DFT results

[DFT (PBE)] tetragonal Rh9Te (P4/nmm), non-spin-polarized: density = 10.74 g/cm³, cohesive energy = 5.44 eV/atom, states at Fermi level = 1.29 per eV per atom
[r2SCAN+U+rVV10] orthorhombic ReCoO4 (Cmmm): magnetic moment = 0.00 μB per atom
[r2SCAN+U] CdMn2O3 (Cc): magnetic moment = 0.00 μB per atom
[r2SCAN+rVV10] FeGaS3 (Cm): volume = 21.2 Å³ per atom